DFT results

* ZnGa2Al (P4/mmm): r2SCAN average partial charge on zinc by Bader partitioning 0.08 e, average partial charge on gallium by Bader partitioning -0.32 e, average partial charge on aluminum by Bader partitioning 0.56 e
* Ta4MoSe9S (R3m, rhombohedral): r2SCAN+rVV10 magnetic moment 0.19 Bohr magnetons per atom
* MnIrGe (P-62m, hexagonal): r2SCAN largest sphere-integrated spin magnetisation 3.86 Bohr magnetons
* HgH2SeBr2 (Cmc21, orthorhombic): r2SCAN electronic band gap at the r2SCAN level without SOC 2.28 eV